Computed values

Calculations on a substitutional iron impurity at the silicon site (FeSi) in 4H-silicon carbide (4H polytype, hexagonal (h) Si site, charge -1, 5 unpaired electrons, no free-carrier scattering, 1e20 defects/cm³, averaged over directions) with PBEsol (partly with r²SCAN force constants) + T-matrix and Boltzmann transport (remark: the same calculation in r2SCAN missed its lab check on dopants that give free carriers; the defect's scattering is probably a little low; leaves out scattering by the defect's spin or reorientation) yield a phonon thermal conductivity at 300 K with mean free paths limited to 20 nm by boundary scattering of 24.6 W m-1 K-1, a phonon thermal conductivity at 300 K with mean free paths limited to 100 nm by boundary scattering of 52.7 W m-1 K-1 and a phonon thermal conductivity at 300 K with mean free paths limited to 1000 nm by boundary scattering of 103 W m-1 K-1.